At the RPBE level, diffusive transport of oxygen along the Σ3[1-10](111) symmetric tilt GB in molybdenum (bcc) (remark: the same calculation in r2SCAN missed its lab check) shows a migration barrier of the interstitial O (along [1-10]) of 1.45 eV and a migration barrier of the interstitial O (along [11-2]) of 1.45 eV. At the r2SCAN level, O diffusion along the coincidence interface of Ru(0001) with Ta-terminated WC-type TaN(0001) (matched at 16:13 surface cells, rotated by 13.9°, TaN strained by 2.2% and 2.2%) (remark: this method missed its lab check; an idealized interface) shows a migration barrier of the interstitial O (along [2-1-10]) of 2.16 eV and a migration barrier of the interstitial O (along [01-10]) of 2.16 eV.